## (100) ScF3 at the fivefold site, reaction Sc* + 3 F* + 3 Zn(C2H5)2(g) → Sc vacancy + Sc(C2H5)3(g) + 3 ZnF(C2H5)(g) at a top Sc atom (originally bonded to 5 F), 1.62 nm² cell
HSE06-D3(BJ)//r2SCAN+rVV10 results
remark: r2SCAN+rVV10 missed its lab check on which materials etch; includes a rearrangement of the surface; the vacancy's form may be peculiar to r2SCAN+rVV10
overall reaction energy per atom removed: 9.94 eV

## SiH2Cl2* ⟶ SiH2Cl* + Cl* on a 7.6 nm⁻² Si-precovered, Si-terminated IrSi(011) surface (b < a < c), 1.57 nm² cell
rev-vdW-DF2 results
TS Cl···Si distance (bond cleavage): 2.30 Å
ν‡ (magnitude of the imaginary frequency, fixed slab): 119 cm⁻¹
net Bader charge of the adsorbate at the transition state: -0.26 e
ZPE correction to E_a,fwd: -0.03 eV

## P_i at the Σ3(111)[1-10] STGB in bcc W, one P atom per 0.17 nm² of boundary, pulled along its normal at 0 K with the lateral lattice held, 30-site bicrystal 4.5 Å across at its narrowest with boundaries 14 Å apart
r2SCAN results
remark: less sure, as a step didn't converge; a rearranged structure's, as it gave way in part first, so it may depend much on the loading steps
mean in-plane stress at the peak normal stress, tension positive: 17.3 GPa

## amorphous form of InGaZnO4, O atom (bonded to 1 In, 2 Ga and 1 Zn; to 2 Ga and 1 Zn without the defect; 3.10 Å from the defect) at an O vacancy with one H 2.3 Å away (charge -1; as H on metal; the missing O was bonded to 1 In and 2 Ga; the metals nearest to the vacant site are Ga at 1.5 Å, Zn at 1.6 Å, Zn at 2.3 Å, Ga at 2.5 Å and Ga at 3.0 Å)
r2SCAN results
remark: not checked against measurements; a learned potential made the glass; metals trap two of the electrons, and in HSE06 such forms are almost never as stable as charge +1; without the cell's charged background, about 0.2 eV higher per unit of positive charge; with the core hole its sign may differ
initial-state chemical shift of the O 1s binding energy from its mean in the defect-free film: 0.77 eV
initial-state O 1s core-level binding energy shift relative to the same atom in the defect-free structure: 0.56 eV

## Si(100)-(2×1), with one H on each dimer atom, Mn atom (in C5H5Mn; bonded to 5 C, and to Si of the surface) of the adsorbed product of the step Si-H* + MnCp2 → Si-Mn(C5H5)* + CpH, coverage 0.85 per nm²
HSE06 ΔSCF on r2SCAN+rVV10 geometries results
remark: not checked against measurements; the product may have lower forms; less sure, as electrons probably drifted into a level that the hole pulls down; about the mean of a spin-split line; less sure for a transition metal in a compound
core-level Mn 2p3/2 binding-energy shift (relative to Mn bonded to 8 C in gaseous Mn(MeCp)(CO)3): -0.46 eV

## the reaction (CH3)2NNH2* → N(CH3)2* + NH2* on Ir(111) precovered with 1.9 (MeCp) per nm², 1.61 nm² cell
harmonic transition-state theory on RPBE//rev-vdW-DF2 results
remark: may be too fast, as any rise to the separated fragments isn't counted
log10 of the rate constant of the forward reaction in s⁻¹ at 200 °C: 6.1
log10 of the rate constant of the forward reaction in s⁻¹ at 300 °C: 7.1
log10 of the rate constant of the forward reaction in s⁻¹ at 400 °C: 7.9

## reaction AlH3(N(CH3)3)* → AlH3* + N(CH3)3* on Al-terminated RuAl(100) precovered with 7.4 CO per nm², 1.07 nm² cell
RPBE//rev-vdW-DF2 results
remark: only an estimate, as no saddle converged
E_a from the adsorbed reactant: 0.88 eV
energy of the activated complex relative to the reactant in the gas phase: -0.05 eV
transition-state destabilization relative to the clean surface, both energies referenced to the gas (positive = less stable): 0.62 eV

## zinc blende SZn, Fe interstitial (Fe_{i}), with the pure elements as reservoirs
r2SCAN with HSE06 band edges results
remark: a lower state may be missing; not checked against measurements
midgap formation energy: 2.52 eV
lowest-formation-energy charge state at midgap: 1 e

## (Mg, Sn)-codoped w-GaN with Mg on 25% and Sn on 25% of cation sites, stress-free, one quasi-random Ga24Mg12Sn12N48 cell, uniform polarization reversal through the layered hexagonal structure
r2SCAN results
remark: not checked against measurements
ferroelectric switching energy barrier: 290.4 meV per formula unit
energy offset of the reversed-polarization state from the starting state, without dopant migration: 6.0 meV per formula unit
half of the polarisation reversal 2P_s along the c-axis: 121.0 μC cm⁻²

## wurtzite GaN [P63mc, no. 186], Fe–vacancy defect pair (FeGa–VN), in its lowest form at each charge
HSE06 results
remark: not checked against measurements
V_rel (q = -1, E_F = VBM): -4.6 Å3
relaxation volume for q = -1, E_F at the CBM: -10.7 Å3
dE_f/dε_∥ ((001) biaxial strain, tension positive, charge state -1, E_F = E_VBM): -5 meV/%
formation energy strain slope, uniaxial tension ∥ [100], q = -1, E_F − E_VBM = 0: -2 meV/%

## gaseous AsH(NEt2)2, name: bis(diethylamino)arsine
ωB97M-V//ωB97X-D3(BJ) results
remark: the ion is at best metastable
weight of As-centered 4p orbitals in the relaxed anion's excess-electron orbital: 57 %
weight of N-centered 2p orbitals in the relaxed anion's excess-electron orbital: 30 %
weight of H-centered 1s orbitals in the relaxed anion's excess-electron orbital: 4 %
root-mean-square (RMS) radius of the orbital occupied by the extra electron in the geometry-optimized anion: 2.1 Å

## hydroxylated α-cristobalite SiO2(101) (single silanols, 4.9 OH/nm²), band of the O-H stretch of OH bonded to Hf (one mode per cell) at the reacting site after the step Hf-O-H* + TiCl4 → Hf-O-TiCl3* + HCl (earlier: HfCl4 binds at O-H and loses Cl as HCl, then H2O replaces the grafted group's Cl with OH, releasing HCl (three times)), 1.6 nm² cell
r2SCAN+rVV10 results
remark: such values missed their lab check in r2SCAN+rVV10; the product may have lower forms
harmonic frequency: 3860 cm⁻¹
anharmonic frequency (Morse estimate): 3675 cm⁻¹
ω_harm (D in place of H): 2812 cm⁻¹

## hydroxylated α-Al2O3(0001), with 15.3 bridging OH per nm², then modified (added HF: 0.7 per nm²), recoil ejection of F from the surface, kick along the outward normal to the F atom, which has 2 F-Al bonds to the surface and lies 3.22 Å below the highest atom, 1.37 nm² cell at 0 K
RPBE on r2SCAN geometries results
remark: not checked against measurements
single-point removal energy of neutral F with no geometry optimization: 7.03 eV

## β-Ga2O3 [C2/m], Ni on Ga's site, charge +1, on the Ga site with 6 O at 1.94 to 2.07 Å
r2SCAN results
remark: such values missed their lab check, which had only other elements
initial-state E_B(defective) − E_B(pristine) for Ga 2p, averaged over 4 atoms 3.1 Å from the defect center: 0.44 eV
initial-state E_B(defective) − E_B(pristine) for Ga 2p, averaged over 3 atoms 3.3 Å from the defect center: 0.39 eV
initial-state E_B(defective) − E_B(pristine) for Ga 2p, averaged over 2 atoms 3.4 Å from the defect center: 0.45 eV

## amorphous SnO2, one Ar atom, at one cell's bottleneck, in a ring of 5 Sn and 5 O atoms, centred 1.59 Å from the nearest atom of the undisturbed glass, closest contact Ar to O 2.43 Å
r2SCAN+rVV10 results
remark: not checked against measurements; a learned potential made the glass; bonds of the glass change; a lower path may be missing
bottleneck energy of the easiest permeation path through the glass, relative to the permeant in vacuum: 5.08 eV
percolation barrier for diffusion through the glass, measured from the deepest site: 3.22 eV
ZPE correction to the permeation barrier: 0.04 eV

## amorphous Ga-Zn oxide (Ga:Zn = 1:5), O atom (neighbours Ga at 1.84 Å (which has 3 O), Zn at 1.98 Å (4 O), Zn at 2.01 Å (4 O), Zn at 2.26 Å (5 O); 2.86 Å from the defect) at an O vacancy (charge 0; the missing O was bonded to 2 Ga and 1 Zn; nearest metals Ga at 1.4 Å, Ga at 1.6 Å, Zn at 1.7 Å, Zn at 3.3 Å and Zn at 3.4 Å), 1 eV broadening, energy scale calibrated to ZnO's measured peak
r2SCAN with half a core hole results
remark: such values missed their lab check; a learned potential made the glass
leading-edge position of the O K-edge XAS at σ_abs = 0.25 Mb: 531.84 eV
E_centroid (O K-edge XAS, 528–548 eV): 538.88 eV
position of the 1st of 3 absorption peaks at the O K edge: 535.8 eV
O K-edge absorption peak energy (2nd of 3 peaks): 538.7 eV
O K-edge XANES peak position (peak 3 of 3): 542.6 eV